Computed values

1. amorphous In-Zn-O with In:Zn = 5:1, Zn atom (bonded to 3 O; to 4 O without the defect; 1.87 Å from the defect) at an O vacancy (charge 0; the missing O was bonded to 2 In and 2 Zn; nearest metals In at 1.6 Å, Zn at 1.9 Å, In at 2.2 Å, Zn at 2.7 Å and In at 3.8 Å): HSE06 on r2SCAN geometries (remark: such values missed their lab check; a learned potential made the glass; it may ionize in a larger cell) C_Q (e²qQ/h) of ⁶⁷Zn 15.7 MHz
2. cubic calcium difluoride, V_Ca defect, net spin 0 μB at charge 0 and 1 μB at charge -1: HISS (remark: this method missed its lab check) transition level ε(-1/0) measured from the VBM 2.35 eV, transition level ε(-1/0) measured down from the CBM 8.24 eV
3. amorphous Ga-Zn-O with Ga:Zn = 1:5, Zn atom (bonded to 4 O; 2.86 Å from the defect) at interstitial H (charge +1; as a hydroxyl; nearest metals Zn at 2.3 Å, Zn at 2.3 Å, Zn at 2.4 Å, Zn at 2.6 Å and Zn at 2.9 Å): HSE06 on r2SCAN geometries (remark: such values missed their lab check; a learned potential made the glass) C_Q (e²qQ/h) of ⁶⁷Zn -15.6 MHz
4. BN (boron nitride) (No. 194), layered hexagonal structure, in tension along [10-10], other stresses relaxed: r2SCAN+rVV10 (remark: on a k-mesh that may miss the band edges) computed band gap at 0% tensile strain 4.77 eV, computed band gap at 1% tensile strain 4.70 eV, computed band gap at 2.5% tensile strain 4.61 eV, computed band gap at 5% tensile strain 4.45 eV, computed band gap at 7.5% tensile strain 4.31 eV, computed band gap at 10% tensile strain 4.19 eV